Relaxed structures from a DFT study of a free-standing 1.16 nm thick (010) film of Cu3Al (Pmmn); with the a axis shorter than b, 9 atomic layers, both faces Al/Cu-terminated

They can include metastable forms, forms that only their symmetry keeps from distorting, and reference structures, such as a clean host or a free molecule. Many lattices were held, and may come from another functional.

A film (5 Al and 13 Cu atoms), relaxed in PBEsol:
18
Lattice="4.1885 0 0 0 4.4724 0 0 0 25.3" pbc="T T F"
Al 0 1.541 7.577
Cu 2.094 2.951 7.58
Cu 2.094 0.726 8.724
Cu 0 3.767 8.743
Cu 0 1.485 10.109
Al 2.094 2.979 10.076
Cu 0 3.73 11.344
Cu 2.094 0.727 11.354
Al 0 1.474 12.65
Cu 2.094 2.974 12.65
Cu 2.094 0.727 13.946
Cu 0 3.73 13.956
Cu 0 1.485 15.191
Al 2.094 2.979 15.224
Cu 2.094 0.726 16.576
Cu 0 3.767 16.557
Al 0 1.541 17.723
Cu 2.094 2.951 17.72

A film (5 Al and 13 Cu atoms), relaxed in r2SCAN:
18
Lattice="4.1885 0 0 0 4.4724 0 0 0 25.3" pbc="T T F"
Al 0 1.545 7.584
Cu 2.094 2.951 7.567
Cu 2.094 0.731 8.716
Cu 0 3.766 8.741
Cu 0 1.486 10.111
Al 2.094 2.981 10.066
Cu 0 3.728 11.347
Cu 2.094 0.724 11.35
Al 0 1.47 12.65
Cu 2.094 2.967 12.65
Cu 2.094 0.724 13.95
Cu 0 3.728 13.953
Cu 0 1.486 15.189
Al 2.094 2.981 15.234
Cu 2.094 0.731 16.584
Cu 0 3.766 16.559
Al 0 1.545 17.716
Cu 2.094 2.951 17.733
